CH3 adsorbed on Al-terminated θ-CuAl2(001) precovered with 8.2 CH3 per nm², 1.46 nm² cell by rev-vdW-DF2 (remark: the surface itself rearranges; the layer rearranges into a higher form than its reference, and a lower one may exist) → shortest bond from adsorbate C to surface Al 2.00 Å, longest C-H bond length within the adsorbate 1.10 Å